Calculated properties

According to PBEsol on HSE06 bands with spin–orbit coupling, rhombohedral GaBAs$_{2}$ (R3m) ((10-10) biaxial strain, ε = +1%) (remark: doubtful: the result may have an error that comes from the set-up or the analysis) has an electron mobility averaged over all directions at 300 K of 296.3 cm²/(V s), a mean μ$_{e}$ in the strained plane at 300 K of 341.2 cm²/(V s), a 300 K electron mobility, perpendicular to the plane of strain of 206.7 cm²/(V s), a direction-averaged hole drift mobility at 300 K of 764.5 cm²/(V s), a μ$_{h}$ (strain-plane average, 300 K) of 512.4 cm²/(V s) and a hole mobility perpendicular to the strained plane at 300 K of 1269 cm²/(V s).

At the PBEsol on HSE06 bands with spin–orbit coupling level, BeH2 (I-42d) shows an electron mobility averaged over all directions at 300 K of 196.6 cm²/(V s), an electron mobility perpendicular to the c axis at 300 K of 174.7 cm²/(V s), an electron mobility along the c axis at 300 K of 240.3 cm²/(V s), an electron mobility along the stress direction at 300 K of 174.7 cm²/(V s), an average μ$_{e}$ perpendicular to the stress direction at T = 300 K of 207.5 cm²/(V s) and a direction-averaged hole drift mobility at 300 K of 78.51 cm²/(V s).